First-principles data

crystal & method & remark & k$_{ex}$,down per path (T = 25 °C) [s⁻¹] & k$_{ex}$,down per path (T = 100 °C) [s⁻¹] & k$_{ex}$,down per path (T = 250 °C) [s⁻¹] & k$_{ex}$,down per path (T = 400 °C) [s⁻¹] \\
\hline
single Co adatom at a densely packed step edge of Ag(100) & transition-state theory on r2SCAN+rVV10 & this method missed its lab check on barriers; the prefactor is assumed, and may be tenfold off & 1.3e+07 & 1.6e+08 & 2.8e+09 & 1.4e+10 \\
a single Co adatom at a B step (with a triangular microfacet) of Ti(0001) & transition-state theory on PBEsol & the same calculation in r2SCAN+rVV10 missed its lab check on barriers; the program warned about an electronic state; the prefactor is assumed, and may be tenfold off & 2.4e+08 & 1.6e+09 & 1.4e+10 & 4.7e+10 \\